Calculated properties

We ran r²SCAN+U on Mn2 O5 Y2 [#55] and found that its theoretical band gap is 2.57 eV. When Ba1 O2 Pd1 [#148] is calculated with G₀W₀@r²SCAN, before the exciton, the theoretical band gap by G0W0, before the exciton is 3.07 eV. When VMnH4 [I41/amd] is calculated with DFT-r2SCAN, the largest atomic moment is 3.26 μB, the magnetisation is 0.00 T, the size of the spin polarisation at Fermi level is 0.00 % and the lead of parallel spins over the best other order is -38 meV per magnetic atom. We ran r²SCAN+rVV10 on S6 Si2 Zr1 [#15] and found that its density is 2.72 g/cm³, its energy above competing phases is 12 meV/atom and its cohesive energy is 4.87 eV/atom.